1. eriochalcite (H₄CuO₂Cl₂): LDA+U (remark: doubtful) m_e* 2.39 m_0
2. NaRbFrSb (No. 164): DFT (r2SCAN) m_e* 0.14 m_0
3. C₅H₆IN₃O₂ (No. 19): rVV10 m_e* 4.56 m_0
4. Sr3Mg2Ag2P4 (P-3m1): BLYP m_e* 0.41 m_0
5. Zn₃Be₂Se₃Te₂ (No. 160), at p = 1 GPa: DFT (r2SCAN) m_e* 0.17 m_0
6. C6H4INO2 (P-1), at 1.5 GPa: r2SCAN+D3(BJ) m_e* 2.82 m_0
7. chrysene (C₁₈H₁₂), at p = 2 GPa: rVV10 m_e* 1.05 m_0
8. Co₅V₄Sb₅ (No. 82), (100) in-plane biaxial strain of -1%: WC (remark: doubtful) m_e* 1.01 m_0
9. BiO₂ (dibismuth tetroxide) (No. 15): DFT-LDA m_e* 0.65 m_0
10. C4Cl6Ge2O4Ru (P21/c), at 3 GPa: r2SCAN+rVV10 m_e* 6.89 m_0
11. In₂MgSiN₄ (No. 121), (001) in-plane biaxial strain of +2.4%: LAK m_e* 0.22 m_0
12. GeH₃Cl (monochlorogermane) (No. 36): TASK m_e* 0.78 m_0
13. thortveitite (scandium pyrosilicate) (No. 12), at p = 2.5 GPa: HLE17 m_e* 2.87 m_0
14. Pb4S3Te (C2/m), +1.5% uniaxial strain along [100], other dimensions held: DFT (r2SCAN) m_e* 0.17 m_0
15. PtHfS₃Te (No. 156), +4.5% axial strain in the [0001] direction: MN15-L m_e* 0.68 m_0
16. Mg2Hg2S3Se (R3m): hybrid DFT (HSE06) m_e* 0.15 m_0
17. LN-type zinc tin trioxide, +3.6% axial strain in the [1-100] direction: DFT (PBEsol) m_e* 0.18 m_0
18. Na2ScH5 (P4/mmm): N12 m_e* 0.98 m_0
19. AlGa₂In₄P₇ (No. 160), -0.5% axial strain in the [1-100] direction: DFT (PBEsol) m_e* 0.10 m_0
20. o-hafnium(IV) oxide (No. 29), -1.5% axial strain in the [001] direction: hybrid DFT (HSE06) m_e* 1.67 m_0
21. RbOsF6 (R-3m): MS-B86bl (remark: doubtful) m_e* 8.97 m_0
22. AlGaZnS₄ (No. 82), at p = 0.5 GPa: DFT (PBEsol) m_e* 0.26 m_0
23. NbTaI₆Br₂ (No. 5), -1.5% axial strain in the [010] direction: r2SCAN+D3(BJ) m_e* 1.35 m_0
24. Be4FeSi (F-43m): DFT (r2SCAN) (remark: doubtful) m_e* 0.86 m_0
25. N-diniobium pentoxide, (100) in-plane biaxial strain of +3%: DFT-LDA m_e* 0.61 m_0 [experiment: Nb2O5 (α): electron mass 4 m_e (oxygen-deficient, n-type, Seebeck effect)]
26. C₄H₈N₂O₃ (No. 4), at p = 3 GPa: HSE06+D3 m_e* 2.66 m_0
27. AgHS (No. 39): rev-vdW-DF2 (remark: doubtful) m_e* 0.50 m_0
28. AlAgClBr₃ (No. 1): DFT (PBEsol) m_e* 0.37 m_0
29. AuBa₂O₂Br (No. 166): vdW-DF m_e* 0.74 m_0
30. cubic strontium tin oxide (No. 221), (111) in-plane biaxial strain of +3%: hybrid DFT (HSE06) m_e* 0.21 m_0
31. Ga₂STe₂ (No. 44), (100) in-plane biaxial strain of +0.75%: DFT (PBEsol) m_e* 0.30 m_0
32. CO₂ (carbon dioxide) (No. 60), at p = 1.5 GPa: DFT-LDA m_e* 0.84 m_0